stishovite (SiO2) (P42/mnm); LDA (remark: doubtful: it includes the strain energy of another functional's geometry); E − E(P6322): -30.29 meV/atom